DFT results

We ran r2SCAN+rVV10 on monoclinic SSe$_8$ (C2, No. 5) and found that its modulus of rigidity is 11 GPa and its Young's modulus of elasticity is 27 GPa.

When Mg23HgN16 (P1) is calculated with r2SCANh, the average volume per atom is 12.3 Å3/atom.

When triclinic AcAl$_{21}$Na$_2$NiO$_{35}$ (P-1, No. 2) is calculated with HSE06, the theoretical E$_{gap}$ is 5.09 eV.

When Ni3SnGe (P-6m2) is calculated with r2SCAN, the ΔH$_f$ is -0.25 eV atom⁻¹.

We ran r2SCAN on rhombohedral scandium tantalum carbide ScTa$_2$C$_3$ (R3m, No. 160) and found that its modulus of rigidity is 161 GPa and its Young's modulus of elasticity is 401 GPa.

We ran HSE06 on orthorhombic La$_3$NP$_2$ (Pnma, No. 62) and found that its average volume per atom is 25.9 Å3/atom.

When orthorhombic cesium platinum telluride CsPt$_2$Te$_3$ (Pmmn, No. 59) is calculated with r2SCAN+rVV10, the ΔH$_f$ is -0.54 eV atom⁻¹.

We ran r2SCAN on monoclinic In$_2$NaO$_{12}$P$_3$Zn (C2/c, No. 15) and found that its ΔH$_f$ is -2.26 eV atom⁻¹.

We ran PBEsol on orthorhombic potassium yttrium germanide KY$_4$Ge$_5$ (Cmcm, No. 63) and found that its magnetization M is 0.00 μB/atom.

We ran r2SCAN+rVV10 on MnP-type PdSi (Pnma) and found that its magnetization M is 0.00 μB/atom.

We ran r2SCAN on SrLaAlO4 (Cmcm) and found that its average volume per atom is 12.7 Å3/atom.

In experiments on Bi2O3 (β (tetragonal)), the Young's modulus is 90 GPa (490 nm film on fused quartz, (021) oriented, nanoindentation). We ran r2SCAN+D4 on Bi2O3 (P4/nmm) and found that its modulus of rigidity is 32 GPa and its Young's modulus of elasticity is 80 GPa.